At the HSE06+D3(BJ) level, a neutral platinum vacancy (site 2 of 3) in TiPt3SSe7 (space group Cm) (24-atom simulation cell, with respect to the elemental phases) (remark: doubtful: it includes the strain energy of another functional's geometry) shows a defect formation energy of 3.6 eV.